lone Ti atom adsorbed on Cu(100) with both in-plane lattice constants expanded by 3% by RPBE (remark: the same calculation in r2SCAN+rVV10 missed its lab check on metal adatoms) => adsorption energy from the free atom (negative if bound) -3.161 eV
platinum adatom on aluminum (110) by GGA-PBEsol (remark: the same calculation in r2SCAN+rVV10 missed its lab check on metal adatoms; the adatom is metastable, as it's lower once it enters or rearranges the surface) => adsorption energy from the free atom (negative if bound) -8.063 eV